Computed values

* amorphous ternary oxide containing indium and gallium in a mole ratio of 1 to 2, Ga atom (bonded to 5 O; 3.22 Å from the defect) at an O vacancy holding one H (charge -1; as H on metal; the missing O was bonded to 1 In and 2 Ga; nearest metals Ga at 1.7 Å, Ga at 1.9 Å, In at 2.2 Å, In at 3.2 Å and Ga at 3.5 Å): HSE06 on r²SCAN geometries (remark: such values missed their lab check; a learned potential made the glass; the structure isn't a minimum in HSE06; metals trap two of the electrons, and in HSE06 such forms are almost never as stable as charge +1) quadrupole interaction constant C_Q of the ⁷¹Ga nucleus 17.8 MHz
* clean m-ZrO<sub>2</sub>(-111), Cl atom (bonded to 2 Zr of the surface) of reacted WCl6 (split into Cl5W (on O and Zr) and Cl (on Zr)), adsorbed at a surface density of 0.75 × 10¹⁴ per cm²: HSE06 ΔSCF on r²SCAN+rVV10 geometries (remark: its lab check passed, but had no case like this; other products may be lower) binding energy E<sub>b</sub> of the chlorine 2p3/2 level with respect to the vacuum level of the surface without adsorbates (calibrated to one measured line) 203.08 eV